| compound | symmetry | case | method | remark | result |
|---|---|---|---|---|---|
| a-Al2O3 (7.2 OH/nm²) | - | C atom (bonded to H, O and 2 C) of intact adsorbed AlMe2(OiPr), adsorbed at a surface density of 0.90 × 10¹⁴ per cm² | PBEsol ΔSCF on r2SCAN+rVV10 geometries | not checked against measurements; one small patch, and a learned potential made the glass; the surface is metastable, as it has a lower form; a bond of the surface opens | C 1s binding energy shift relative to C bonded to H, O and 2 C in gas-phase AlMe2(OiPr) -0.34 eV |
| hydroxylated m-HfO2(-111) slab with 2.3 singly coordinated and 2.3 bridge-bonded OH groups per nm² of surface | - | C atom (bonded to 3 H and N; one of 6 alike) of intact adsorbed ZrCp(NMe2)3, adsorbed at a surface density of 0.76 × 10¹⁴ per cm² | HSE06 ΔSCF on r2SCAN+rVV10 geometries | not checked against measurements | XPS chemical shift of C 1s relative to carbon bonded to 3 H and N in gaseous cyclopentadienyl tris(dimethylamino)zirconium -0.07 eV |
| Ru(0001), with a quarter layer of O in hcp hollows (2×2) | - | C atom (bonded to H and 2 C; one of 3 alike) of intact adsorbed pyridine, coverage 0.99 per nm² | PBEsol ΔSCF on r2SCAN+rVV10 geometries | not checked against measurements | core-level C 1s binding-energy shift (relative to C bonded to H and 2 C in gaseous pyridine, 1.39 and 1.39 Å from its heavy neighbours, after adding the adsorbate-free surface's work function) -0.79 eV |
| AlN(10-10) with one NH2 on each surface Al atom and one H on each surface N atom | - | C atom (in C4H10AlO; bonded to H, O and 2 C) of the adsorbed product of the step N-H* + AlMe2(OiPr) → N-AlMe(OiPr)* + CH4, adsorbed at a surface density of 1.08 × 10¹⁴ per cm² | PBEsol ΔSCF on r2SCAN+rVV10 geometries | not checked against measurements; the product may have lower forms | C 1s binding energy shift relative to C bonded to H, O and 2 C in gas-phase AlMe2(OiPr) -1.10 eV |
| bare Si(100) p(2×2) surface with tilted dimers | - | C atom (bonded to 2 H, O and C; C-O 1.50 Å, C-C 1.50 Å) of intact adsorbed Si(OEt)4, adsorbed at a surface density of 0.85 × 10¹⁴ per cm² | PBEsol ΔSCF on r2SCAN+rVV10 geometries | not checked against measurements; at best metastable, as a reacted form is lower; less sure, as electrons probably drifted into a level that the hole pulls down | core-level C 1s binding-energy shift (relative to C bonded to 2 H, O and C in gaseous Si(OEt)4) -0.15 eV |
| model 4 of SiO2 on polar 4H-SiC surfaces | - | C atom (bonded to 1 C at 1.57 Å and 3 Si at 1.92 to 1.95 Å; 1.6 Å from the defect's centre; 1.3 Å into the 4H-SiC from the interface at the Si face (0001) of 4H-SiC) at a C dangling bond (backed by three C, a C on a Si site of the top layer) (charge 0; spin moment 1 μB; 1.1 Å into the 4H-SiC from the interface at the Si face (0001) of 4H-SiC) in a stack | PBEsol ΔSCF on HSE06 geometries | atoms' shifts narrowly missed their lab check; one small model of the interface; the mean of any spin-split line | C 1s core-level shift relative to the same atom in the defect-free structure 0.14 eV |
| dried non-crystalline SiO2 with strained, surface-exposed Si and free OH at an areal density of 1.4 nm⁻² | - | C atom (in C9H17N2Zr; bonded to H, 2 C and Zr; one of 5 alike) of reacted ZrCp(NMe2)3 (split into C9H17N2Zr (on O) and C2H6N (on Si)), adsorbed at a surface density of 0.69 × 10¹⁴ per cm² | HSE06 ΔSCF on r2SCAN+rVV10 geometries | not checked against measurements; one small patch, and a learned potential made the glass; the surface is metastable, as it has a lower form; other products may be lower | core-level C 1s binding-energy shift (relative to C bonded to H, 2 C and Zr in gaseous ZrCp(NMe2)3) 0.01 eV |
| bare RuAl (110) substrate | - | C atom (in C10H8Co; bonded to 2 C and Co, and to 2 Ru of the surface; one of 2 alike) of reacted CoCp2 (split into C10H8Co (on Ru) and 2 × H (on Ru)), adsorbed at a surface density of 1.00 × 10¹⁴ per cm² | PBEsol ΔSCF on r2SCAN+rVV10 geometries | not checked against measurements; other products may be lower | carbon 1s core-electron binding energy shift (ΔCEBE) from C bonded to 4 H in gaseous CH4, after addition of the work function of the surface without adsorbate -1.43 eV |
| bare InP (110) substrate | - | C atom (bonded to 3 H and C; one of 2 alike) of intact adsorbed acetylacetone (enol), adsorbed at a surface density of 0.68 × 10¹⁴ per cm² | PBEsol ΔSCF on r2SCAN+rVV10 geometries | not checked against measurements | C 1s chemical shift ΔEb against C with 3 H and one C as neighbours (the heavy one at 1.50 Å) in acetylacetone vapour -0.53 eV |
| NH2/NH-terminated β-Si3N4(0001) with 6.0 NH2 nm⁻² and 6.0 NH nm⁻² | - | C atom (in C2H5Zn; bonded to 3 H and C) of the adsorbed product of the step N-H* + ZnEt2 → N-ZnEt* + C2H6, adsorbed at a surface density of 0.67 × 10¹⁴ per cm² | r2SCAN ΔSCF on r2SCAN+rVV10 geometries | not checked against measurements; the product may have lower forms | core-level C 1s binding-energy shift (relative to C bonded to 3 H and C in gaseous ZnEt2) -1.62 eV; initial-state part of the C 1s shift (relative to C bonded to 3 H and C in gaseous ZnEt2) -0.59 eV; final-state (screening) part of the C 1s shift (relative to C bonded to 3 H and C in gaseous ZnEt2) -1.03 eV |
| C | Fd-3m | O on C's site next to O on C's site, charge -2, atom: C with 1 O at 1.36 Å and 3 C at 1.51 to 1.58 Å, 1.4 Å from the defect | r2SCAN ΔSCF | such values missed their lab check | C 1s binding energy shift with respect to the pristine bulk -0.18 eV; C 1s initial-state CLS vs. defect-free bulk -0.28 eV; final-state contribution to the C 1s core-level shift relative to the perfect crystal 0.10 eV |
| bare TiN (100) substrate | - | C atom (bonded to 3 H and C; one of 3 alike) of intact adsorbed AlEt3, adsorbed at a surface density of 0.86 × 10¹⁴ per cm² | r2SCAN ΔSCF on r2SCAN+rVV10 geometries | not checked against measurements; the hole is probably overscreened in this small cell | core-level C 1s binding-energy shift (relative to C bonded to 3 H and C in gaseous AlEt3, after adding the adsorbate-free surface's work function) -1.94 eV; final-state (screening) part of the C 1s shift (relative to C bonded to 3 H and C in gaseous AlEt3, after adding the adsorbate-free surface's work function) -1.81 eV |
| (-111)-oriented monoclinic ZrO2 after surface hydroxylation (4.5 × 10¹⁴ OH/cm² in bridging sites) | - | C atom (in C2F3O2; bonded to 3 F and C) of reacted CF3COOH (split into C2F3O2 (on Zr) and H (on O)), adsorbed at a surface density of 0.75 × 10¹⁴ per cm² | HSE06 ΔSCF on r2SCAN+rVV10 geometries | not checked against measurements; other products may be lower; less sure, as electrons probably drifted into a level that the hole pulls down | C 1s XPS chemical shift referenced to the C atom bonded to C and 3 F in the free CF3COOH molecule -1.59 eV |
| bare Rh(111) | - | C atom (in C5H5; bonded to H and 2 C, and to Rh of the surface; one of 5 alike) of the adsorbed product of the step RuCp2 → Ru(C5H5)* + C5H5*, coverage 1.01 per nm² | RPBE ΔSCF on r2SCAN+rVV10 geometries | not checked against measurements; the product may have lower forms | ΔBE(C 1s) vs. C bonded to H, 2 C and Ru in RuCp2(g) after adding Φ of the adsorbate-free surface -0.82 eV |
| bare Mo(110) surface | - | C atom (in C6H5S; bonded to H and 2 C, and to Mo of the surface; C-C 1.43 to 1.46 Å, C-surface Mo 2.23 Å; one of 2 alike) of reacted PhSH (split into C6H5S (on Mo) and H (on Mo)), adsorbed at a surface density of 0.89 × 10¹⁴ per cm² | RPBE ΔSCF on r2SCAN+rVV10 geometries | not checked against measurements; other products may be lower | core-level C 1s binding-energy shift (relative to C bonded to H and 2 C in gaseous PhSH, 1.39 and 1.39 Å from its heavy neighbours, after adding the adsorbate-free surface's work function) -1.78 eV |
| bare Ir(111) | - | C atom (in CH; bonded to H, and to 3 Ir of the surface) of reacted CH2 (split into CH (on Ir) and H (on Ir)), coverage 0.98 per nm² | PBEsol ΔSCF on r2SCAN+rVV10 geometries | not checked against measurements; other products may be lower | carbon 1s core-electron binding energy shift (ΔCEBE) from C bonded to 4 H in gaseous CH4, after addition of the work function of the surface without adsorbate -1.28 eV |